Simulation summary

## TlNa2PSe4 (space group #121)
hybrid DFT (HSE06) results
remark: doubtful
directionally averaged hole effective mass (harmonic mean): 0.708 m_0

## SnTeS4 (space group #2), under biaxial strain of +1% in the (100) plane, other dimensions fixed
rev-vdW-DF2 results
directionally averaged hole effective mass (harmonic mean): 0.993 m_0
strain energy: 0.964 meV/atom
average in-plane stress (tensile positive): 0.737 GPa